Simulation summary

Within r²SCAN, a (10-10) slab of Ti3CN2 (space group P-3m1) (thickness t = 5.2 Å) is found to have a work function of 3.89 eV.

Within MACE-MPA-0 (machine-learned potential), a neutral vacant nitrogen site (site 3 of 8) in ordered Ge0.5Si2.5N4 (space group Pm) (pure-element reservoirs, 28-atom supercell) is found to have a defect formation energy of 3.73 eV.

Within PBEsol, a (11-20) slab of CaMg2Bi2 (space group P-3m1) (thickness t = 4.7 Å) is found to have a mean distance to the nearest neighbour of 2.939 Å, a distance between the film's outermost nuclei of 2.855 Å and a shortest distance between two atoms of 2.879 Å.

Within PBE, a 2D form of BiSbTe2Se (remark: doubtful) is found to have an electron affinity of 4.35 eV.

Within PBEsol, a (11-20) slab of ordered Cd0.5Hg0.5Se0.25Te0.75 (space group P3m1) (thickness t = 6.8 Å) is found to have a surface energy of 0.19 J/m².

A sheet of In2SeS (space group P3m1) (2 layers) was studied in TPSS, where its theoretical smallest direct gap equals 1.374 eV.

Within PBEsol, a neutral H interstitial in TiSi (space group Cmmm) (32-atom cell) is found to have a density of states within about 0.4 eV of the Fermi level of 0.576 states/eV per atom.

A (0001) slab of α-Tb (thickness t = 5.6 Å) was studied in PBEsol, where its mean distance to the nearest neighbour equals 3.308 Å, its distance between the film's outermost nuclei equals 2.633 Å and its shortest distance between two atoms equals 3.308 Å.

Within r²SCAN, a neutral vacant tin site (site 2 of 2) in ordered Mg0.5Cd0.5SnO3 (space group R3) (40-atom simulation cell) is found to have a theoretical widest gap near the Fermi level of 1.785 eV and a theoretical gap between filled and empty levels of 0.000 eV.

A (100) slab of MnFeGaBi (space group Pmn2_1) (thickness t = 6.2 Å) was studied in PBEsol, where its surface energy equals 1.15 J/m².

D022 TiAl3 (space group I4/mmm) was studied in PBEsol, where its density of states within about 0.2 eV of the Fermi level equals 0.437 states/eV per atom and its mean Fermi velocity equals 4.591 10⁵ m/s.

Within PBEsol, a 2D form of Si3H is found to have an ionization potential of 4.60 eV.

A cobalt dopant on a germanium site in wurtzite GeC (1-in-24 replacement) was studied in PBE, where its net spin moment of the cell equals 1 μB and its largest spin moment on one atom equals 0.621 μB.

An arsenic dopant on a lead site in Ga4PbSi (space group R3m) (1-in-4 replacement) was studied in AM05, where its density of states within about 0.4 eV of the Fermi level equals 0.373 states/eV per atom.

Within rVV10, a 2D form of MnFeSSe (space group Pmm2) (1-layer-thick film) (remark: doubtful) is found to have a theoretical band gap of 0.00 eV.

Hf3Si3N8 (space group R3) was studied in PET-OMat-S (machine-learned potential), where its volume equals 11.8 Å³ per atom.

A neutral vacant oxygen site in a sheet of LiOH (pure-element reservoirs, 24-atom supercell) was studied in revPBE (remark: doubtful: it includes the strain energy of another functional's geometry), where its defect formation energy equals 3.91 eV.

GaBP2 (space group P-4m2) was studied in HSE06@PBE, where its theoretical smallest direct gap equals 1.088 eV.

Pd2GeSi (space group P21) was studied in PBEsol, where its shortest distance between two atoms equals 2.429 Å.

An yttrium dopant on a hafnium site in ordered Hf0.5Zr0.5O2 (space group P-4m2) (doped with 25% yttrium) was studied in r2SCAN+D3(BJ), where its net spin moment of the cell equals 1 μB and its largest spin moment on one atom equals 0.081 μB.

A 2D form of LaLuTe6 was studied in PBE, where its energy of formation equals -0.94 eV per atom.

A (110) film of NiAl (about 8 Å thick, with Mn for the outermost Al) was studied in PBEsol, where its mean distance to the nearest neighbour equals 2.420 Å, its height between the outermost atoms equals 6.208 Å and its distance from a replaced site to the nearest atom of the rest of the film equals 2.488 Å.

Within TPSS, a neutral vacant germanium site (site 1 of 2) in ordered Ge2.5Si0.5N4 (space group I-4) (pure-element reservoirs, 28-atom supercell) (remark: doubtful: it includes the strain energy of another functional's geometry) is found to have a defect formation energy of 7.46 eV.

Within PET-MAD-S 1.6 (machine-learned potential), a barium dopant on a strontium site in SrGa2 (space group P6/mmm) (1-in-8 replacement) is found to have a substitution energy of 0.16 eV.

A 2D form of Mo3Se4S2 was studied in PET-OMat-S (machine-learned potential), where its energy of formation equals -0.76 eV per atom.

The (010) surface of TaW3 (space group Cmmm) (6.8 Å film) was studied in rev-vdW-DF2, where its work function equals 5.09 eV.

The (111) surface of L12 Ni3Fe (space group Pm-3m) (4.1 Å film) was studied in PBE, where its surface energy equals 2.02 J/m².

Within PBE, a neutral vacant manganese site (14-fold site) in Ta3Mn3Sb2 (space group Pmm2) (32-atom simulation cell) is found to have a mean outward shift of the defect site's first shell of neighbours of 0.008 Å and a largest shift of a host atom of 0.110 Å.

Within vdW-DF-C09, a (010) slab of In2GaP2As (space group Imm2) (thickness t = 6.1 Å) is found to have an electron affinity of 4.39 eV.

A neutral vacant oxygen site (site 2 of 3) in ordered Ge0.75Si0.25O2 (space group Immm) (pure-element reservoirs, 36-atom supercell) was studied in SevenNet-0 (machine-learned potential), where its defect formation energy equals 4.48 eV.

A (111) slab of CoSi2 (roughly 9 Å in thickness, outermost Si sites occupied by W) was studied in PBEsol, where its mean distance to the nearest neighbour equals 2.305 Å, its height between the outermost atoms equals 7.879 Å and its distance from a replaced site to the nearest atom of the rest of the film equals 2.313 Å.

An arsenic dopant on an antimony site in ordered InP0.5Sb0.5 (space group P-4m2) (1-in-8 replacement) was studied in PBEsol, where its substitution energy equals -0.37 eV.